Relaxed structures from a DFT study of the gas-phase insertion BCl3 + GeH2 → BCl2GeH2Cl

They can include metastable forms and fragments. Learned potentials proposed many of the starting structures.

A free molecule (1 B, 3 Cl, 1 Ge and 2 H atoms, singlet), relaxed in ωB97X-D3(BJ):
7
pbc="F F F"
Cl 2.406 -0.663 0.172
Ge 0.258 -0.773 0.312
H -0.081 -1.009 1.789
H -0.183 -1.977 -0.53
B -0.55 0.989 -0.389
Cl 0.436 2.284 -0.975
Cl -2.286 1.149 -0.379

An intermediate (1 B, 3 Cl, 1 Ge and 2 H atoms, singlet), relaxed in ωB97X-D3(BJ):
7
pbc="F F F"
Cl -2.272 -0.494 0.599
B -0.63 -0.431 -0.104
Cl -0.041 -1.85 -1.008
Cl -0.398 1.196 -1.132
Ge 1.031 1.311 0.771
H 2.136 0.514 -0.033
H 0.173 -0.245 0.908
